Calculated properties

1. diamond cubic Si (space group Fd-3m, cubic), C$_{\mathrm{Si}}$–C$_{\mathrm{i}}$, charge 0, spin 1, about D2d symmetry, nucleus: Si with 4 Si at 2.35 Å, 3.43 Å from the atom with the most spin, mean of 8 alike: PBEsol on HSE06 geometries integrated spin magnetization in the atom's Voronoi volume 0.043 electrons